Simulation summary

compound & symmetry & case & method & result \\
\hline
GeSi$_{2}$ & P$\bar{3}$m1, trigonal & uniaxial strain ε = -1.2% along [1$\bar{1}$00] & GFN1-xTB (tight binding) & calculated band gap 0.37 eV \\
MgSnN2 & P3m1 & at 5 GPa & DFT-PBEsol & lattice constant a 3.382 Å; lattice constant c 5.461 Å; density 5.252 g/cm³; mean distance to the nearest neighbour 2.025 Å; shortest distance from Mg to its first shell of neighbours 2.035 Å; longest distance from Mg to its first shell of neighbours 2.100 Å \\